DFT results

[WO<sub>2</sub>(H<sub>3</sub>SiO<sub>4</sub>)(OH)(H<sub>2</sub>O)<sub>2</sub>] species in an aqueous medium, distorted octahedral, singlet, ligand bound by 1 O, protonated at O ×3; ligand, in any protonation state: silicate by ωB97M-V/SMD//B3LYP-D4 with no outer waters -> net atomic charge of tungsten from intrinsic atomic orbitals 2.06 e, Σq_IAO over the H<sub>3</sub>SiO<sub>4</sub> ligand -0.46 e, IAO atomic charge averaged over the oxo O atoms -0.72 e, IAO charge on the hydroxide ligand -0.42 e, average H2O ligand charge (IAO) 0.13 e, intrinsic atomic orbital (IAO) charge of the most positive hydrogen 0.438 e
[WO<sub>2</sub>Cl<sub>2</sub>(H<sub>2</sub>O)<sub>2</sub>] species in an aqueous medium, singlet state, distorted octahedral geometry by ωB97M-V/SMD//B3LYP-D4 with no outer waters -> net atomic charge of tungsten from intrinsic atomic orbitals 1.81 e, average IAO charge per Cl ligand -0.45 e, average H2O ligand charge (IAO) 0.16 e, IAO atomic charge averaged over the oxo O atoms -0.61 e, intrinsic atomic orbital (IAO) charge of the most positive hydrogen 0.444 e
[WO<sub>2</sub>(HPO<sub>4</sub>)(OH)<sub>2</sub>(H<sub>2</sub>O)]2− in water, distorted octahedral, singlet, ligand bound by 1 phosphoryl O, protonated at phosphoryl O; ligand, in any protonation state: phosphate by ωB97M-V/SMD//B3LYP-D4 with no outer waters -> net atomic charge of tungsten from intrinsic atomic orbitals 2.06 e, Σq_IAO over the HPO<sub>4</sub> ligand -1.63 e, IAO atomic charge averaged over the oxo O atoms -0.76 e, average intrinsic atomic orbital (IAO) charge per OH ligand -0.46 e, IAO-derived charge of the aquo ligand 0.02 e, intrinsic atomic orbital (IAO) charge of the most positive hydrogen 0.415 e